First-principles data

Within rVV10, a two-dimensional crystal of magnesium iodide (space group P3m1, #156) (1 layer) is found to have a ΔHf of -1.32 eV atom⁻¹.
Neutral antisite silicon on the germanium sublattice (SiGe) (site 1 of 3) in ordered Sn0.5Si3.5Ge3C (space group Imm2, #44) (32-atom cell) was studied in BEEF-vdW, where its N(E) within ~0.4 eV of EF equals 0.180 states/eV per atom.
Within DFT-r2SCAN, the Pt5TiV4 (110) surface (space group P4/mmm, #123) (7.6 Å film) is found to have a mean nearest-neighbour (NN) spacing of 2.615 Å, a slab thickness between the outermost nuclei of 6.589 Å and a shortest interatomic distance of 2.545 Å.
ordered Ga0.5Al0.25In0.25P0.75As0.25 (space group Cm, #8) was studied in GFN1-xTB (tight binding), where its K0 equals 70 GPa.
the Ag2CuMg (100) surface (space group I4/mmm, #139) (10.0 Å film) was studied in r2SCAN+D3(BJ), where its computed bandgap equals 0.00 eV.
Within MGGAC, Ni2RhV (space group P4/mmm, #123) is found to have a N(E) within ~0.4 eV of EF of 0.975 states/eV per atom.
the lanthanum disilicate (110) surface (space group C2/m, #12) (17.0 Å film) was studied in DFT-PBEsol, where its ionization energy equals 5.51 eV.
Within r2SCAN+rVV10, substitutional lithium on the silicon site (LiSi) in NbPdSi (space group Pnma, #62) (25% Li) is found to have a N(E) within ~0.4 eV of EF of 0.512 states/eV per atom.
Ga5PtSc3 (space group P-62m, #189) was studied in PET-OMat-S (machine-learned potential), where its isotropic shear modulus μ (Hill approximation) equals 59.29 GPa, its E_VRH equals 147.2 GPa, its elastic stiffness c11 equals 161.7 GPa, its elastic stiffness c12 equals 54.50 GPa, its elastic stiffness c13 equals 66.23 GPa and its elastic stiffness c33 equals 156.3 GPa.
Within DFT-HSE06, Co5Cu2Ni (space group Pmm2, #25) (remark: doubtful: the cells may be in different spin or electronic states, so their differences needn't come from the stated change) is found to have a N(E) within ~0.4 eV of EF of 0.317 states/eV per atom, a spin polarisation of the electronic states near the Fermi level of -30.14 % and a maximum local spin moment of 2.066 μ_B.
Substitutional lithium on the cadmium site (LiCd) in Ca5CdCu2 (space group Fmmm, #69) (1 in 4) was studied in DFT-PBEsol, where its lattice parameter a equals 11.03 Å, its cell parameter along the b axis equals 11.05 Å, its length of lattice vector c equals 14.57 Å, its avg. dopant–NN distance (10 neighbors) equals 3.421 Å and its change in average atomic volume equals 0.769 %.
The (101) surface of CuAl2Se4 (space group I-42m) (19.1 Å film) was studied in DFT (LDA), where its work function Φ equals 5.82 eV.
Within DFT-r2SCAN, the Br6Cs2Tc (110) surface (space group Fm-3m, #225) (14.8 Å film) is found to have a mean nearest-neighbour (NN) spacing of 2.783 Å, a slab thickness between the outermost nuclei of 14.78 Å and a shortest interatomic distance of 2.492 Å.
A neutral In interstitial in In7Te (space group Fm-3m) (32-atom cell) was studied in optPBE-vdW, where its N(E) within ~0.4 eV of EF equals 0.441 states/eV per atom.
the GaSc2Zn (110) surface (space group Fm-3m, #225) (7.0 Å film) was studied in DFT-r2SCAN, where its mean nearest-neighbour (NN) spacing equals 2.864 Å, its slab thickness between the outermost nuclei equals 4.764 Å and its shortest interatomic distance equals 2.852 Å.
Within HISS+SOC, the ordered PbSe0.6Te0.4 (010) surface (space group Immm, #71) (6.3 Å film) is found to have an electron affinity χ of 3.73 eV.
Cd substituting for Ti in Ti3Pt (space group Pm-3n) (4.17% Cd) was studied in DFT-r2SCAN, where its lattice parameter a equals 5.033 Å, its avg. dopant–NN distance (14 neighbors) equals 2.959 Å and its change in average atomic volume equals 0.647 %.
Within r2SCAN+SOC, CuGaHf4 (space group P4/mcc, #124) is found to have a computed bandgap of 0.00 eV.
A (001) film of Ni8Ga2Sb (about 11 Å thick (on the ordered crystal's own axes), with Co for the outermost Ni) was studied in DFT-HSE06 (remark: doubtful), where its work function Φ equals 4.28 eV.
Within r2SCAN+rVV10, a neutral gold vacancy (VAu) in AuCrF6 (space group R-3, #148) (32-atom cell, from the pure elements) is found to have a formation energy E_f of 1.39 eV.
Substitutional rubidium on the barium site (RbBa) in Ag3BaIn4 (space group P4/mmm, #123) (1 in 4) was studied in DFT-PBEsol, where its N(E) within ~0.4 eV of EF equals 0.420 states/eV per atom.
the ordered Sc0.4In0.6N (11-20) surface (space group R3m, #160) (5.2 Å film) was studied in r2SCAN+D3(BJ)-ATM+SOC, where its ionization energy equals 4.54 eV.
Within DFT-PBEsol, a sheet of TaSn2S4Se2 is found to have a N(E) within ~0.4 eV of EF of 0.271 states/eV per atom.
Within DFT-PBEsol, substitutional bismuth on the manganese site (BiMn) in manganese aluminum (space group P4/mmm, #123) (25% Bi) is found to have a N(E) within ~0.4 eV of EF of 0.661 states/eV per atom, a spin polarisation of the electronic states near the Fermi level of -34.64 %, a total spin magnetic moment of the cell of 7.72 μ_B and a maximum local spin moment of 2.812 μ_B.